First-principles data

1. In-doped a-Ti₀.₅₀Si₀.₅₀/Si contact sample 23 (dopant on Si site 4, layer 3, coordination: 1 Ti + 4 Si): r2SCAN (VASP, relaxed, spin orbit: False) energy change on segregation from the bulk -0.816 eV, change in n-type Schottky barrier height 0.283 eV, ΔV (doped − undoped) 7.95 Å^3
2. B migration along O-Si⁴⁺-O at the Si(001)/SiO₂ interface (model B, around site 10, Si-O-Si angles 137° and 121°): HSE06 total-energy change for the migration step 0.863 eV, activation barrier Ea for the diffusion jump 2.52 eV
3. B for Si in plane 3 (site 1, with 1 Ge and 3 Si as neighbours) at a contact of amorphous Ti0.33(Si,Ge)0.67 on Si0.5Ge0.5, sample 3: PET-MAD (a learned potential, unrelaxed) energy change on segregation from the bulk 0.0366 eV
4. a Σ5(310) grain boundary in Co with B in hole 1 and H in hole 3: PET-OMATPES (a learned potential) segregation energy normalized by the number of defects -1.29 eV, EGB -0.672 J/m2, excess volume 0.347 Å
5. Σ3(112) grain boundary in Mo with O at interstitial site 1 and S at both the roomy and tight substitutional sites (5-fold supercell): PET-MAD (a learned potential) segregation energy normalized by the number of defects -1.08 eV, EGB -0.254 J/m2, excess volume 0.643 Å
6. Σ5(210) grain boundary in Co with H at interstitial sites 1 and 3 and substitutional P at the expanded site: PET-OMATPES (a learned potential) segregation energy normalized by the number of defects -0.662 eV, EGB -0.807 J/m2, excess volume 0.942 Å
7. a-Ti₀.₆₂Si₀.₃₈/Si interface model 2 with Sb_Si in plane 3 (site 1, 4 Si in the first shell): a tunnelling model on r2SCAN (VASP, relaxed) log10 of the specific contact resistance in Ω cm² -9.45
8. oxygen on Rh(111), after 100 L of O2 at 300 K: kinetic Monte Carlo on BEEF-vdW (Quantum ESPRESSO) oxygen coverage θO 0.40 ML
9. B-doped Mo Σ17(530) grain boundary (structure II, interstitial sites 1 and 3 both occupied): PET-MAD (a learned potential) segregation energy normalized by the number of defects -2.45 eV, EGB -0.751 J/m2, excess volume 0.570 Å
10. H3Si-OH: B3LYP-D4 (PySCF) D(Si–O) 5.047 eV, energy change on reaction with one CF radical -1.975 eV
11. oxidative addition of the H₃Si–OH bond to GaH: ωB97M-V (PySCF, def2-TZVPD) E_bind of the complex 24.46 kJ mol⁻¹, barrier to insertion 58.13 kJ mol⁻¹, ΔE of reaction -58.98 kJ mol⁻¹
12. S-doped a-Hf₀.₅₀Si₀.₅₀/Si contact sample 4 (dopant on Si site 3, layer 1, coordination: 1 Hf + 4 Si): HSE06+SOC energy change on segregation from the bulk -1.78 eV, change in n-type Schottky barrier height 0.081 eV
13. single N hop via Si⁰-Si²⁺-O (Si(001)/SiO₂ interface, model A, entry no. 20, r(Si-Si) = 2.36 Å, θ(Si-O-Si) = 139°, strain ε = -7.0%): PET-MAD (a learned potential) E_f (relative to the atom in c-Si) -1.18 eV, total-energy change for the migration step 3.93 eV
14. substitutional Se on Si site 6, coordinated by 3 Ti and 3 Si, in atomic layer 1 of the Si₀.₅Ge₀.₅/amorphous Ti₀.₅₀(Si,Ge)0.50 interface (wide sample 2): r2SCAN (VASP, relaxed) energy change on segregation from the bulk -2.35 eV, change in n-type Schottky barrier height -0.0219 eV, ΔV (doped − undoped) 13.4 Å^3
15. C diffusion hop along the S_O–Si⁴⁺–O path in Si(001)/SiO₂ interface model B (around site 12, ∠Si–O–Si = 138° and 133°) at a strain of -3.0%: PET-MAD (a learned potential) E_f (relative to the atom in c-Si) 3.92 eV, total-energy change for the migration step 0.380 eV
16. P for Si in plane 5 (site 8, with 4 Si as neighbours) at a contact of amorphous Ti0.50Si0.50 on Si, wide sample 1: r2SCAN (our DFT code, on VASP's structure) energy change on segregation from the bulk -0.22 eV, change in n-type Schottky barrier height -0.343 eV
17. H hopping along O-Al(for Si⁴⁺)-O in amorphous SiO2, model C (around 12: Si-O-Si 113° and 131°): PET-MAD (a learned potential) total-energy change for the migration step 0.780 eV, activation barrier Ea for the diffusion jump 1.63 eV
18. oxygen on a monolayer of Ti on Ru(0001): PET-MAD (a learned potential) adsorption energy ΔE_O at θ = 1/4 ML -6.34 eV, E_ads(O) from 1/4 to 1/2 ML -6.00 eV, differential O adsorption energy from 1/2 to 1 ML -5.61 eV, perpendicular O vibrational frequency at 1/4 ML 551 cm⁻¹
19. silicon migration pathway O–Si(IV)–O at the interface between (001) silicon and SiO₂ (model A, around site 18, 144° and 154° Si–O–Si angles): HSE06 (CP2K, on a learned potential's structure) E_f (relative to the atom in c-Si) 2.88 eV, total-energy change for the migration step 1.18 eV
20. tin incorporated on the silicon site surrounded by 3 Ti, 2 Ge and 1 Si (plane 1, site 1) in sample 3 of Si₀.₅Ge₀.₅ contacted with amorphous Ti₀.₆₂(Si,Ge)0.38: HSE06+SOC energy change on segregation from the bulk -0.31 eV, change in n-type Schottky barrier height -0.114 eV
21. P for Si in plane 2 (site 1, with 3 Ge and 1 Si as neighbours) at a contact of amorphous Ti0.50(Si,Ge)0.50 on Si0.5Ge0.5, sample 4: a tunnelling model on r2SCAN (VASP, relaxed, force limit: 0.01) log10 of the specific contact resistance in Ω cm² -9.23
22. oxygen on a monolayer of Tc on Pt(111): the mean of r2SCAN and BEEF-vdW adsorption energy ΔE_O at θ = 1/4 ML -3.84 eV, E_ads(O) from 1/4 to 1/2 ML -3.41 eV, differential O adsorption energy from 1/2 to 1 ML -3.03 eV, work function shift at 1/4 ML coverage -0.13 eV, perpendicular O vibrational frequency at 1/4 ML 466 cm⁻¹, energy to exchange the top two layers with adsorbed oxygen 0.64 eV atom⁻¹
23. Pd diffusion along the Si³⁺-Si³⁺-O path at the Si(001)/SiO₂ interface (model B, entry 1, Si-Si bond length 2.26 Å, Si-O-Si bond angle 123°) under -0.5% strain: PET-MAD (a learned potential) total-energy change for the migration step 2.26 eV, activation barrier Ea for the diffusion jump 2.29 eV
24. Σ11(113) coincidence-site-lattice boundary in copper hosting carbon in interstitial cavity 1 (cell size ×2): LDA (Quantum ESPRESSO, on a learned potential's structure, mesh ang: 48) segregation energy normalized by the number of defects -0.922 eV, EGB -0.337 J/m2